Relaxed structures from a DFT study of Ga on Al's site next to Mg on Al's site in AlN (P63mc)

They can include metastable forms, forms that only their symmetry keeps from distorting, and reference structures, such as a clean host or a free molecule. Many lattices were held, and may come from another functional. Learned potentials proposed many of the starting structures, and made any amorphous part.

A supercell with the defect (78 Al, 1 Ga, 1 Mg and 80 N atoms, net moment 1 μB), relaxed in HSE06:
160
Lattice="-12.4285 0 0 6.2142 -5.3817 9.9579 -1.5536 13.4542 0" pbc="T T T"
Al -3.107 1.794 -0.001
Al -10.883 4.495 0
Al -4.65 4.493 0.003
Al -1.556 4.482 0.003
Al -12.439 7.164 0.001
Al -6.207 7.163 0.001
Al -3.105 7.177 0.002
Al -3.109 12.559 -0.001
N -10.923 -0.87 1.881
N -4.642 -0.895 1.901
N -1.556 -0.892 1.901
N -9.33 1.807 1.902
N -6.2 1.811 1.902
N -3.105 1.796 1.9
N -0.005 1.801 1.9
N -10.881 4.488 1.901
N -7.767 4.482 1.9
N -4.652 4.491 1.904
N -1.556 4.485 1.903
N -9.319 7.165 1.898
N -6.209 7.165 1.904
N -3.105 7.176 1.903
N -0.008 7.162 1.903
N -10.878 9.806 1.881
N -7.761 9.849 1.901
N -4.658 9.864 1.902
N -1.553 9.867 1.901
N -7.725 -0.872 2.098
Al -10.884 0.911 2.489
Al -4.654 0.9 2.488
Al -1.554 0.901 2.49
Al -7.763 0.984 2.499
Al -9.328 3.602 2.489
Al -6.205 3.604 2.488
Al -3.105 3.587 2.491
Al -0.003 3.592 2.491
Al -10.877 6.278 2.49
Al -7.766 6.275 2.488
Al -4.653 6.281 2.498
Al -1.559 6.275 2.498
Al -9.315 8.954 2.487
Al -6.204 8.956 2.487
Al -3.105 8.967 2.494
Al -0.012 8.95 2.488
Ga -10.936 11.623 2.495
Al -7.691 11.62 2.499
Al -4.648 11.659 2.489
Al -1.571 11.661 2.489
N -9.321 -1.795 4.446
N -6.209 -1.796 4.393
N -3.105 -1.793 4.389
N 0.001 -1.792 4.389
N -7.768 0.903 4.394
N -4.659 0.898 4.388
N -1.552 0.897 4.39
N 1.553 0.898 4.389
N -9.323 3.591 4.389
N -6.214 3.591 4.387
N -3.106 3.586 4.389
N 0.001 3.588 4.39
N -7.768 6.278 4.387
N -4.656 6.281 4.4
N -1.558 6.28 4.4
N 1.553 6.279 4.389
N -9.322 8.969 4.388
N -6.214 8.97 4.386
N -3.105 8.967 4.397
N 0.001 8.969 4.387
Al -7.759 -0.892 4.988
Al -4.651 -0.892 4.982
Al -1.553 -0.897 4.982
Al 1.541 -0.888 4.993
Al -9.33 1.8 4.983
Al -6.204 1.801 4.981
Al -3.104 1.794 4.98
Al -0.002 1.796 4.98
Al -7.768 4.486 4.979
Al -4.658 4.484 4.979
Al -1.554 4.482 4.98
Al 1.551 4.487 4.981
Al -9.322 7.172 4.978
Al -6.216 7.175 4.978
Al -3.107 7.176 5.008
Al 0 7.174 4.98
Al 1.554 9.849 4.994
Al -7.768 9.856 4.982
Al -4.661 9.866 4.979
Al -1.551 9.867 4.981
N -6.217 -3.586 6.878
N -3.114 -3.581 6.872
N 0.008 -3.581 6.874
N 3.108 -3.591 6.887
N -7.765 -0.896 6.881
N -4.663 -0.895 6.877
N -1.553 -0.898 6.881
N 1.555 -0.894 6.885
N -6.217 1.789 6.875
N -3.107 1.789 6.879
N 0.002 1.789 6.878
N 3.108 1.794 6.879
N -7.769 4.483 6.877
N -4.663 4.471 6.872
N -1.551 4.473 6.874
N 1.554 4.483 6.88
N -9.323 7.177 6.874
N -6.225 7.18 6.87
N -3.108 7.175 6.922
N 0.007 7.178 6.874
Al -6.213 -1.793 7.472
Al -3.109 -1.79 7.471
Al 0.002 -1.791 7.476
Al 3.108 -1.794 7.47
Al -7.768 0.897 7.472
Al -4.662 0.898 7.469
Al -1.552 0.896 7.47
Al 1.555 0.899 7.474
Al -6.219 3.583 7.468
Al -3.106 3.585 7.466
Al 0.002 3.583 7.473
Al 3.107 3.589 7.471
Al -7.773 6.279 7.467
Al -4.686 6.264 7.476
Al -1.533 6.264 7.48
Al 1.556 6.279 7.471
Al -6.214 8.971 7.466
Al -3.108 8.996 7.48
Al -0.002 8.967 7.474
Al 3.108 8.967 7.472
N -4.784 6.206 9.345
N -4.664 -4.478 9.366
N 1.555 -4.483 9.374
N 4.661 -4.482 9.371
N -1.554 -4.345 9.353
N -6.217 -1.79 9.37
N -3.122 -1.766 9.368
N 0.015 -1.766 9.372
N 3.11 -1.795 9.37
N -4.666 0.902 9.368
N -1.552 0.898 9.37
N 1.563 0.898 9.37
N 4.655 0.889 9.369
N -6.236 3.559 9.364
N -3.106 3.581 9.366
N 0.016 3.561 9.371
N 3.108 3.584 9.369
N -1.439 6.209 9.353
N -7.795 6.276 9.363
N 1.574 6.277 9.368
Mg -3.115 7.173 9.822
Al -3.113 -3.561 9.949
Al -4.682 4.461 9.934
Al -1.535 4.465 9.948
Al -6.24 7.169 9.935
Al -6.215 -3.585 9.957
Al 0.005 -3.562 9.952
Al -1.554 -0.895 9.954
Al -3.108 1.791 9.954
Al 1.556 4.482 9.954
Al 4.658 4.485 9.952
Al 0.019 7.166 9.951
